Crystal; System; Method; Remark; ΔE_B(Ga 2p) with respect to the pristine-film Ga average [eV]
non-crystalline InGaZnO₄; "Ga atom (with a share of the trapped electrons; neighbours O at 1.89, 1.89 and 2.02 Å; nearest metal Zn at 2.38 Å; 1.96 Å from the defect) at an O vacancy (charge 0; the missing O was bonded to 1 In, 1 Ga and 2 Zn; nearest metals Zn at 1.5 Å, Ga at 2.0 Å, Zn at 2.3 Å, In at 2.9 Å and Ga at 3.3 Å)"; LAK ΔSCF on r2SCAN geometries; "not checked against measurements; a learned potential made the glass"; -0.67
amorphous Ga2O3; "Ga atom (with a share of the trapped electrons; neighbours O at 1.95, 1.97, 1.98 and 2.21 Å; nearest metal Ga at 2.51 Å; 3.36 Å from the defect) at interstitial H (charge -1; as a hydroxyl; nearest metals Ga at 2.4 Å, Ga at 2.6 Å, Ga at 2.7 Å, Ga at 2.8 Å and Ga at 2.9 Å)"; HSE06 ΔSCF on r2SCAN geometries; "not checked against measurements; a learned potential made the glass; metals trap two of the electrons, and in HSE06 such forms are almost never as stable as charge +1; includes a lasting rearrangement of the glass; without the cell's charged background, about 0.2 eV higher per unit of positive charge"; -0.39